Computed values

rhombohedral AgKF6 (No. 166), (11-20) face, 11.5 Å film by HSE06 hybrid DFT → CBM depth below vacuum 7.90 eV
monoclinic Hg2SnCs2Te4 (No. 12), (010) face, 9.4 Å film by HISS+SOC → CBM depth below vacuum 2.76 eV
Cs2GeBr6 (Fm-3m), (110) surface, 7.5 Å film by DFT (PBEsol) → CBM depth below vacuum 5.15 eV
LaLi3As2, (10-10) thin film, about 11 Å thick by DFT-LDA → CBM depth below vacuum 3.85 eV